low-density amorphous InGaZnO4 (5.24 g/cm³), Ga atom (bonded to 4 O at 1.81 to 1.99 Å), pristine, quenched model 6
functional: LAK on r2SCAN geometries
remark: such values missed their lab check; a learned potential made the glass
⁷¹Ga C_Q: 24.8 MHz